Simulation summary

Compound & System & Theory & Remark & Result \\
\hline
a free-standing (001) film of 6 cation layers cut from monoclinic (P21/c) Hf0.5Zr0.5O2 & Hf and Zr in alternate planes, with 1 × (O replaced by 2 F) on each face per 27 Å² cell & r2SCAN+rVV10 & not checked against measurements & interplanar spacing of cation planes 1 and 2, indexed from the surface with the higher vacuum energy level 2.591 angstrom; interplanar spacing of cation planes 2 and 3, indexed from the surface with the higher vacuum energy level 2.607 angstrom; interplanar spacing of cation planes 3 and 4, indexed from the surface with the higher vacuum energy level 2.605 angstrom; interplanar spacing of cation planes 4 and 5, indexed from the surface with the higher vacuum energy level 2.607 angstrom; interplanar spacing of cation planes 5 and 6, indexed from the surface with the higher vacuum energy level 2.590 angstrom \\
freestanding anatase (I41/amd) TiO2 (101) slab with 4 cation layers & 2 by 1 cell, each surface having taken up 1 H2O for every 39 Å² & r2SCAN+rVV10 & not checked against measurements & cation sublattice layer spacing L1–L2 (L1 at the surface, both faces averaged) 3.525 angstrom; cation sublattice layer spacing L2–L3 (L1 at the surface, both faces averaged) 3.497 angstrom \\
slab model of the orthorhombic Pca21 HfO2 (111) surface (free-standing, 5 cation layers) & polar along c, each face carrying 4 × 2 F in place of 4 O per 45 Å² & r2SCAN+rVV10 & not checked against measurements & interlayer spacing between cation layers 1 and 2 (numbered from the positively polarized surface) 3.183 angstrom; interlayer spacing between cation layers 2 and 3 (numbered from the positively polarized surface) 2.946 angstrom; interlayer spacing between cation layers 3 and 4 (numbered from the positively polarized surface) 2.979 angstrom; interlayer spacing between cation layers 4 and 5 (numbered from the positively polarized surface) 3.342 angstrom \\
free-standing (0001) film of 4 cation layers cut from layered hexagonal (P63/mmc) ZnO & Miller indices referred to a 3.4 × 3.4 × 4.4 Å cell, clean surface & r2SCAN+rVV10 & not checked against measurements & cation sublattice layer spacing L1–L2 (L1 at the surface, both faces averaged) 2.174 angstrom; cation sublattice layer spacing L2–L3 (L1 at the surface, both faces averaged) 2.249 angstrom \\